BaSrHfPbO6 (Pmmm, no. 47) was studied in DFT (PBEsol), where its mean interatomic distance between strontium and its 12 nearest neighbouring atoms equals 2.946 Å.
Within DFT (PBEsol), BaSrFe4P3Br3 (Amm2) is found to have a mean interatomic distance between strontium and its 12 nearest neighbouring atoms of 3.340 Å.
BaSrTiZrO6 (Pmmm, no. 47) was studied in DFT (PBEsol), where its mean interatomic distance between strontium and its 12 nearest neighbouring atoms equals 2.854 Å.